Calculations on Co$_{3}$ErSi$_{2}$ (space group Imma) with r²SCAN yield a ΔH$_{f}$ of -0.63 eV per atom. With r²SCAN, we obtain for TiZr$_{2}$Se$_{4}$ (space group C2/m) a ΔH$_{f}$ of -1.49 eV per atom. With r²SCAN, we obtain for BeAm2Si2O7 (space group P-421m) a ΔH$_{f}$ of -3.03 eV per atom. Calculations on Sc4Ag (space group C2/m) with r²SCAN yield a ΔH$_{f}$ of -0.05 eV per atom. With r²SCAN, we obtain for AlIr$_{3}$Y$_{2}$Si$_{4}$ (space group P-4m2) a ΔH$_{f}$ of -0.99 eV per atom. With r²SCAN+rVV10, we obtain for AlScPb$_{2}$Se$_{5}$ (space group Cmc2$_{1}$) a ΔH$_{f}$ of -1.14 eV per atom. Calculations on MgIrCl6 (space group C2) with r²SCAN+rVV10 yield a ΔH$_{f}$ of -1.26 eV per atom. With r²SCAN, we obtain for GaZnHf (space group P-6m2) a ΔH$_{f}$ of -0.44 eV per atom. Calculations on SnPt$_{3}$La (space group I4mm) with r²SCAN yield a ΔH$_{f}$ of -0.89 eV per atom. With r²SCAN, we obtain for CaH$_{2}$Br$_{2}$ (space group P-1) a ΔH$_{f}$ of -1.34 eV per atom. Calculations on GaY$_{4}$SbS$_{9}$ (space group Aea2) with r²SCAN yield a ΔH$_{f}$ of -1.80 eV per atom. With r²SCAN, we obtain for Pd$_{2}$RhMn (space group P4/mmm) a ΔH$_{f}$ of -0.24 eV per atom. With r²SCAN, we obtain for AlSiAs$_{3}$ (space group Pnma) a ΔH$_{f}$ of -0.24 eV per atom. Measurements on SnF4 (I4/mmm) find a formation enthalpy of -1188 kJ/mol (298.15 K). With r²SCAN+rVV10, we obtain for stannic fluoride (SnF$_{4}$) (space group Ccce) a ΔH$_{f}$ of -2.62 eV per atom. Calculations on Cu$_{3}$PtNi$_{2}$ (space group R-3m) with r²SCAN yield a ΔH$_{f}$ of -0.04 eV per atom. With r²SCAN+rVV10, we obtain for Pb$_{2}$AgCs$_{3}$Br$_{9}$ (space group P-3m1) a ΔH$_{f}$ of -1.33 eV per atom.